DFT results

## C5H22B11NSn [P-1]
r²SCAN + spin-orbit coupling results
valence spin splitting: 0.00 meV
valence spin splitting coefficient α: 0.00 eV Å
conduction spin splitting: 0.00 meV
conduction spin splitting coefficient α: 0.00 eV Å

## ZnGe(PO4)2 [C2/m]
r²SCAN + spin-orbit coupling results
valence spin splitting: 0.00 meV
valence spin splitting coefficient α: 0.00 eV Å
conduction spin splitting: 0.00 meV
conduction spin splitting coefficient α: 0.00 eV Å

## Na2BeGeO4 [P21/c]
r²SCAN + spin-orbit coupling results
valence spin splitting: 0.00 meV
valence spin splitting coefficient α: 0.00 eV Å
conduction spin splitting: 0.00 meV
conduction spin splitting coefficient α: 0.00 eV Å

## K2SrTh2Mo6O24 [P-1]
r²SCAN + spin-orbit coupling results
valence spin splitting: 0.00 meV
valence spin splitting coefficient α: 0.00 eV Å
conduction spin splitting: 0.00 meV
conduction spin splitting coefficient α: 0.00 eV Å

## Na2Zn(SO4)2·4H2O [P21/c]
r²SCAN + spin-orbit coupling results
valence spin splitting: 0.00 meV
valence spin splitting coefficient α: 0.00 eV Å
conduction spin splitting: 0.00 meV
conduction spin splitting coefficient α: 0.00 eV Å

## LiTlZrCl6 [P-31c]
r²SCAN + spin-orbit coupling results
valence spin splitting: 0.00 meV
valence spin splitting coefficient α: 0.00 eV Å
conduction spin splitting: 0.00 meV
conduction spin splitting coefficient α: 0.00 eV Å

## Na2ScInS4 [P2/m]
r²SCAN + spin-orbit coupling results
valence spin splitting: 0.00 meV
valence spin splitting coefficient α: 0.00 eV Å
conduction spin splitting: 0.00 meV
conduction spin splitting coefficient α: 0.00 eV Å

## Sr2ZnTeS5 [Cmc21]
r²SCAN + spin-orbit coupling results
valence spin splitting: 3 meV
conduction spin splitting: 10 meV
conduction spin splitting coefficient α: 0.38 eV Å

## C8H3BrO4Zn [P21/c]
r²SCAN + spin-orbit coupling results
valence spin splitting: 0.00 meV
valence spin splitting coefficient α: 0.00 eV Å
conduction spin splitting: 0.00 meV
conduction spin splitting coefficient α: 0.00 eV Å

## BaTa2O6 [P4/mmm]
r²SCAN + spin-orbit coupling results
valence spin splitting: 0.00 meV
valence spin splitting coefficient α: 0.00 eV Å
conduction spin splitting: 0.00 meV
conduction spin splitting coefficient α: 0.00 eV Å

## Tl2Ag2ThS4 [C2/m]
r²SCAN + spin-orbit coupling results
valence spin splitting: 0.00 meV
valence spin splitting coefficient α: 0.00 eV Å
conduction spin splitting: 0.00 meV
conduction spin splitting coefficient α: 0.00 eV Å

## C6H7NO2S [Pc]
r²SCAN + spin-orbit coupling results
valence spin splitting: 0.00 meV
conduction spin splitting: 0.00 meV

## CsMgScS3 [Cmcm]
r²SCAN + spin-orbit coupling results
valence spin splitting: 0.00 meV
valence spin splitting coefficient α: 0.00 eV Å
conduction spin splitting: 0.00 meV
conduction spin splitting coefficient α: 0.00 eV Å

## NaTl3Ce2Se6 [C2/m]
r²SCAN + spin-orbit coupling results
valence spin splitting: 0.00 meV
valence spin splitting coefficient α: 0.00 eV Å
conduction spin splitting: 0.00 meV
conduction spin splitting coefficient α: 0.00 eV Å

## AgInGa2Cl8 [P-3]
r²SCAN + spin-orbit coupling results
valence spin splitting: 0.00 meV
valence spin splitting coefficient α: 0.00 eV Å
conduction spin splitting: 0.00 meV
conduction spin splitting coefficient α: 0.00 eV Å

## BaLaAgTeSe2 [Cmcm]
r²SCAN + spin-orbit coupling results
valence spin splitting: 0.00 meV
valence spin splitting coefficient α: 0.00 eV Å
conduction spin splitting: 0.00 meV
conduction spin splitting coefficient α: 0.00 eV Å

## Sn5S2Br6 [C2/m]
r²SCAN + spin-orbit coupling results
valence spin splitting: 0.00 meV
valence spin splitting coefficient α: 0.00 eV Å
conduction spin splitting: 0.00 meV
conduction spin splitting coefficient α: 0.00 eV Å

## MgMoO4·H2O [P-1]
r²SCAN + spin-orbit coupling results
valence spin splitting: 0.00 meV
valence spin splitting coefficient α: 0.00 eV Å
conduction spin splitting: 0.00 meV
conduction spin splitting coefficient α: 0.00 eV Å

## BiCu2AlSe4 [I-42m]
r²SCAN + spin-orbit coupling results
valence spin splitting: 8 meV
valence spin splitting coefficient α: 0.21 eV Å
conduction spin splitting: 360 meV
conduction spin splitting coefficient α: 1.9 eV Å

## CsLi2P [R-3m]
r²SCAN + spin-orbit coupling results
valence spin splitting: 0.00 meV
valence spin splitting coefficient α: 0.00 eV Å
conduction spin splitting: 0.00 meV
conduction spin splitting coefficient α: 0.00 eV Å

## SeO2 [P42/mbc]
r²SCAN + spin-orbit coupling results
valence spin splitting: 0.00 meV
valence spin splitting coefficient α: 0.00 eV Å
conduction spin splitting: 0.00 meV
conduction spin splitting coefficient α: 0.00 eV Å

## ZnAl4O7 [C2/c]
r²SCAN + spin-orbit coupling results
valence spin splitting: 0.00 meV
valence spin splitting coefficient α: 0.00 eV Å
conduction spin splitting: 0.00 meV
conduction spin splitting coefficient α: 0.00 eV Å

## C9H18O5 [P21]
r²SCAN + spin-orbit coupling results
valence spin splitting: 0.00 meV
conduction spin splitting: 0.00 meV

## C22H18O8Zn [C2]
r²SCAN + spin-orbit coupling results
valence spin splitting: 0.00 meV
conduction spin splitting: 0.00 meV

## BaSr4Cu2N4 [P4/ncc]
r²SCAN + spin-orbit coupling results
valence spin splitting: 0.00 meV
valence spin splitting coefficient α: 0.00 eV Å
conduction spin splitting: 0.00 meV
conduction spin splitting coefficient α: 0.00 eV Å

## NaHgIF2 [P21/m]
r²SCAN + spin-orbit coupling results
valence spin splitting: 0.00 meV
valence spin splitting coefficient α: 0.00 eV Å
conduction spin splitting: 0.00 meV
conduction spin splitting coefficient α: 0.00 eV Å

## Li2NbOF5 [C2]
r²SCAN + spin-orbit coupling results
valence spin splitting: 0.00 meV
conduction spin splitting: 0.00 meV

## ScGa2Br5 [C2/c]
r²SCAN + spin-orbit coupling results
valence spin splitting: 0.00 meV
valence spin splitting coefficient α: 0.00 eV Å
conduction spin splitting: 0.00 meV
conduction spin splitting coefficient α: 0.00 eV Å

## YCuTeS [P21/c]
r²SCAN + spin-orbit coupling results
valence spin splitting: 0.00 meV
valence spin splitting coefficient α: 0.00 eV Å
conduction spin splitting: 0.00 meV
conduction spin splitting coefficient α: 0.00 eV Å

## BiNbO4 [C2/c]
r²SCAN + spin-orbit coupling results
valence spin splitting: 0.00 meV
valence spin splitting coefficient α: 0.00 eV Å
conduction spin splitting: 0.00 meV
conduction spin splitting coefficient α: 0.00 eV Å

## ThSF2 [Pmmn]
r²SCAN + spin-orbit coupling results
valence spin splitting: 0.00 meV
valence spin splitting coefficient α: 0.00 eV Å
conduction spin splitting: 0.00 meV
conduction spin splitting coefficient α: 0.00 eV Å

## TlSb4F13 [I-4]
r²SCAN + spin-orbit coupling results
valence spin splitting: 0.00 meV
conduction spin splitting: 0.00 meV
conduction spin splitting coefficient α: 0.13 eV Å